Simulation summary

| crystal | symmetry | case | functional | remark | result | experiment |
|---|---|---|---|---|---|---|
| Ga₃P₃Te₄Se₂ | No. 2 | - | HSE06 hybrid DFT | - | density of states within about 0.4 eV of the Fermi level 0.252 states/eV per atom | - |
| PbB₂O₃F₂ | No. 157 | - | rVV10 | - | elastic constant C44 39.36 GPa; Poisson's ratio (Hill average) 0.206 | - |
| SrRuCdH6 | Cm | - | r2SCAN meta-GGA | without LO-TO splitting | highest zone-center phonon 1878 cm⁻¹ | - |
| TaNbWMo₃ | No. 6 | on the lattice of TaNbWRu3 | BLYP | - | density of states within about 0.2 eV of the Fermi level 0.542 states/eV per atom | - |
| ordered ZnSe₀.₅S₀.₅ | No. 115 | 2 + 2 superlattice | r2SCAN meta-GGA | doubtful | mean lattice thermal conductivity at 300 K 16.29 W/(m K) | - |
| Ni₂AuGa | No. 123 | -1.2% biaxial strain in the (001) plane | PBEsol+DMFT | - | largest lasting moment of a d shell in the paramagnet 0.089 μB; largest instantaneous moment of a d shell 0.988 μB; mass enhancement of the quasiparticles 1.512 | - |
| AsS₅F | No. 1 | - | rVV10 | - | bulk modulus 18 GPa | - |
| MnCuZn₆ | No. 123 | +1% biaxial strain in the (001) plane | PBEsol+DMFT | - | largest lasting moment of a d shell in the paramagnet 2.762 μB; largest instantaneous moment of a d shell 3.026 μB | - |
| ordered Mg₁.₂₅Cd₀.₇₅C | No. 215 | - | r2SCAN meta-GGA | - | volume 14.3 Å³ per atom | - |
| BeZnSe₂ | No. 33 | at 1.5 GPa | r2SCAN meta-GGA | without LO-TO splitting | highest zone-center phonon 524 cm⁻¹ | - |
| orthorhombic copper germanium selenide | - | - | r2SCAN meta-GGA | - | lattice constant a 3.987 Å; lattice constant b 11.72 Å; lattice constant c 5.538 Å; density 5.602 g/cm³; mean distance to the nearest neighbour 2.386 Å | a = 5.55 Å (on the paper's own axes), density 5.57 g/cm³ |
| CaYIr₄ | No. 216 | - | N12-SX | - | volume 17.9 Å³ per atom | - |
| CuAu-ordered copper gallium sulfide | No. 115 | - | DFT-LDA | - | lowest optical phonon at the zone centre (negative if imaginary) 84.10 cm⁻¹ | - |
| Hf3ZrCN3 | Pm-3m | - | HSE06 hybrid DFT | - | formation energy -1.75 eV per atom | - |
| SrAu₂Si₂ | No. 139 | - | r2SCAN meta-GGA | - | resistivity from phonons at 300 K (in the basal plane) 19.53 μΩ cm; resistivity from phonons at 300 K (along c) 12.44 μΩ cm; electron-phonon coupling constant λ 0.474; electrons' mean free path at 300 K 9.159 nm | - |
| InGaAlBP₄ | No. 82 | - | r2SCAN+D3(BJ) | - | volume 18.8 Å³ per atom | - |